Computed values

DFT-r2SCAN gives an In atom (bonded to 5 O; 3.60 Å from the defect) at interstitial H (charge +1; as a hydroxyl; nearest metals Zn at 2.2 Å, Zn at 2.6 Å, In at 2.6 Å, In at 2.7 Å and In at 2.8 Å) in amorphous InGaZnO_x (In/Ga/Zn molar ratio 4/2/3) (remark: not checked against measurements; a learned potential made the glass; without the cell's charged background, about 0.2 eV higher per unit of positive charge; with the core hole its sign may differ) an initial-state In 1s binding energy relative to the average for indium in the defect-free film of -0.04 eV and an initial-state chemical shift of the In 1s XPS binding energy from the same atom's defect-free value of -0.13 eV.
DFT-r2SCAN gives an In atom (bonded to 4 O and 1 H; to 5 O without the defect; 1.90 Å from the defect) at an O vacancy holding one H (charge +1; as H on metal; the missing O was bonded to 2 In and 1 Ga; nearest metals In at 2.0 Å, Ga at 2.0 Å, In at 2.1 Å, Ga at 3.0 Å and In at 3.5 Å) in amorphous InGaZnO$_4$ with a low mass density of 5.24 g cm⁻³ (remark: not checked against measurements; a learned potential made the glass; without the cell's charged background, about 0.2 eV higher per unit of positive charge; with the core hole its sign may differ) an initial-state In 1s binding energy relative to the average for indium in the defect-free film of 0.38 eV and an initial-state chemical shift of the In 1s XPS binding energy from the same atom's defect-free value of 0.45 eV.
DFT-r2SCAN predicts that an In atom (bonded to 5 O; 3.87 Å from the defect) at an O vacancy (charge +2; the missing O was bonded to 3 In; nearest metals In at 2.6 Å, In at 2.6 Å, In at 2.7 Å, In at 3.1 Å and In at 3.5 Å) in amorphous InGaZnO_x (In/Ga/Zn molar ratio 3/1/1) (remark: not checked against measurements; a learned potential made the glass; without the cell's charged background, about 0.2 eV higher per unit of positive charge; with the core hole its sign may differ) has an initial-state In 1s binding energy relative to the average for indium in the defect-free film of -0.06 eV and an initial-state chemical shift of the In 1s XPS binding energy from the same atom's defect-free value of -0.03 eV.
DFT-r2SCAN gives an In atom (bonded to 4 O; to 5 O without the defect; 2.62 Å from the defect) at an O vacancy (charge +2; the missing O was bonded to 3 In; nearest metals In at 2.4 Å, In at 2.6 Å, In at 2.8 Å, In at 3.8 Å and In at 3.9 Å) in In$_2$O$_3$ (amorphous) (remark: not checked against measurements; a learned potential made the glass; without the cell's charged background, about 0.2 eV higher per unit of positive charge; with the core hole its sign may differ) an initial-state In 1s binding energy relative to the average for indium in the defect-free film of 0.53 eV and an initial-state chemical shift of the In 1s XPS binding energy from the same atom's defect-free value of 0.43 eV.
DFT-r2SCAN gives an In atom (bonded to 5 O; 3.86 Å from the defect) at an O vacancy (charge 0; the missing O was bonded to 2 In and 1 Ga; nearest metals In at 1.7 Å, In at 1.8 Å, Ga at 2.2 Å, In at 3.6 Å and Zn at 3.8 Å) in amorphous InGaZnO_x (In/Ga/Zn molar ratio 10/1/1) (remark: not checked against measurements; a learned potential made the glass; it may ionize in a larger cell; with the core hole its sign may differ) an initial-state In 1s binding energy relative to the average for indium in the defect-free film of 0.29 eV and an initial-state chemical shift of the In 1s XPS binding energy from the same atom's defect-free value of 0.09 eV.
DFT-r2SCAN gives an In atom (bonded to 5 O; 2.58 Å from the defect) at interstitial H (charge +1; as a hydroxyl; nearest metals Ga at 2.4 Å, In at 2.6 Å, In at 2.6 Å, Zn at 2.7 Å and In at 2.8 Å) in amorphous InGaZnO_x (In/Ga/Zn molar ratio 3/1/2) (remark: not checked against measurements; a learned potential made the glass; without the cell's charged background, about 0.2 eV higher per unit of positive charge; with the core hole its sign may differ) an initial-state In 1s binding energy relative to the average for indium in the defect-free film of 0.43 eV and an initial-state chemical shift of the In 1s XPS binding energy from the same atom's defect-free value of 0.36 eV.
DFT-r2SCAN gives an In atom (neighbours O at 2.08, 2.15, 2.16 and 2.19 Å; H at 1.85 Å; nearest metal Zn at 2.97 Å; 1.85 Å from the defect) at an O vacancy holding two H (charge +2; as one H on metal and a hydroxyl; the missing O was bonded to 2 In and 1 Zn; nearest metals Zn at 1.9 Å, In at 2.0 Å, In at 2.3 Å, In at 3.2 Å and In at 3.4 Å) in non-crystalline In-Zn oxide of metal composition In:Zn = 1:1 (remark: not checked against measurements; a learned potential made the glass; without the cell's charged background, about 0.2 eV higher per unit of positive charge; with the core hole its sign may differ) an initial-state In 1s binding energy relative to the average for indium in the defect-free film of 0.57 eV and an initial-state chemical shift of the In 1s XPS binding energy from the same atom's defect-free value of 0.55 eV.
DFT-r2SCAN predicts that an In atom (bonded to 5 O; 2.47 Å from the defect) at interstitial H (charge +1; as a hydroxyl; nearest metals In at 2.5 Å, Zn at 2.5 Å, Zn at 2.5 Å, Zn at 2.7 Å and In at 2.8 Å) in amorphous In-Ga-Zn oxide (In:Ga:Zn = 1:1:4) (remark: not checked against measurements; a learned potential made the glass; includes a lasting rearrangement of the glass; without the cell's charged background, about 0.2 eV higher per unit of positive charge; with the core hole its sign may differ) has an initial-state In 1s binding energy relative to the average for indium in the defect-free film of -0.06 eV and an initial-state chemical shift of the In 1s XPS binding energy from the same atom's defect-free value of 0.09 eV.
DFT-r2SCAN predicts that an In atom (bonded to 5 O; 3.89 Å from the defect) at an O vacancy holding one H (charge +1; as H on metal; the missing O was bonded to 3 In and 1 Ga; nearest metals Ga at 1.9 Å, In at 2.2 Å, In at 2.4 Å, In at 2.5 Å and Ga at 3.4 Å) in amorphous InGaZnO_x (In/Ga/Zn molar ratio 2/1/2) (remark: not checked against measurements; a learned potential made the glass; without the cell's charged background, about 0.2 eV higher per unit of positive charge; with the core hole its sign may differ) has an initial-state In 1s binding energy relative to the average for indium in the defect-free film of 0.09 eV and an initial-state chemical shift of the In 1s XPS binding energy from the same atom's defect-free value of 0.09 eV.
DFT-r2SCAN predicts that an In atom (neighbours O at 2.11, 2.14, 2.15, 2.21, 2.34 and 2.40 Å; nearest metal In at 3.24 Å; 2.05 Å from the defect) at an O vacancy (charge +2; the missing O was bonded to 2 In and 1 Ga; nearest metals In at 2.1 Å, Ga at 2.4 Å, In at 2.8 Å, In at 3.1 Å and In at 3.5 Å) in non-crystalline In-Ga oxide of metal composition In:Ga = 3:1 (remark: not checked against measurements; a learned potential made the glass; includes a lasting rearrangement of the glass; without the cell's charged background, about 0.2 eV higher per unit of positive charge; with the core hole its sign may differ) has an initial-state In 1s binding energy relative to the average for indium in the defect-free film of 0.44 eV and an initial-state chemical shift of the In 1s XPS binding energy from the same atom's defect-free value of 0.48 eV.
DFT-r2SCAN gives an In atom (bonded to 5 O; 3.71 Å from the defect) at an O vacancy (charge +2; the missing O was bonded to 3 In and 1 Zn; nearest metals In at 2.3 Å, In at 2.4 Å, In at 2.4 Å, Zn at 2.7 Å and Ga at 3.6 Å) in amorphous InGaZnO_x (In/Ga/Zn molar ratio 4/1/1) (remark: not checked against measurements; a learned potential made the glass; includes a lasting rearrangement of the glass; without the cell's charged background, about 0.2 eV higher per unit of positive charge; with the core hole its sign may differ) an initial-state In 1s binding energy relative to the average for indium in the defect-free film of 0.05 eV and an initial-state chemical shift of the In 1s XPS binding energy from the same atom's defect-free value of -0.05 eV.
DFT-r2SCAN predicts that an In atom (with a share of the trapped electrons; neighbours O at 2.16, 2.17 and 2.32 Å; nearest metal In at 2.93 Å; 1.85 Å from the defect) at an O vacancy (charge 0; the missing O was bonded to 2 In and 1 Ga; nearest metals In at 1.8 Å, In at 2.3 Å, Ga at 3.0 Å, Ga at 3.1 Å and Ga at 3.3 Å) in non-crystalline In-Ga oxide of metal composition In:Ga = 1:1 (remark: not checked against measurements; a learned potential made the glass; with the core hole its sign may differ) has an initial-state In 1s binding energy relative to the average for indium in the defect-free film of 0.17 eV and an initial-state chemical shift of the In 1s XPS binding energy from the same atom's defect-free value of 0.00 eV.
DFT-r2SCAN gives an In atom (bonded to 6 O; 2.89 Å from the defect) at interstitial H (charge +1; as a hydroxyl; nearest metals In at 2.6 Å, In at 2.7 Å, In at 2.9 Å, In at 3.0 Å and In at 3.2 Å) in amorphous In-Zn oxide (In:Zn = 5:1) (remark: not checked against measurements; a learned potential made the glass; without the cell's charged background, about 0.2 eV higher per unit of positive charge; with the core hole its sign may differ) an initial-state In 1s binding energy relative to the average for indium in the defect-free film of 0.25 eV and an initial-state chemical shift of the In 1s XPS binding energy from the same atom's defect-free value of 0.34 eV.
DFT-r2SCAN gives an In atom (neighbours O at 2.03, 2.04, 2.14, 2.24 and 2.34 Å; nearest metal Ga at 3.03 Å) in amorphous In-Ga-Zn oxide (In:Ga:Zn = 2:1:1) (defect-free, quenched sample 6) (remark: not checked against measurements; a learned potential made the glass) an initial-state In 1s binding energy relative to the average for indium in the defect-free film of 0.00 eV.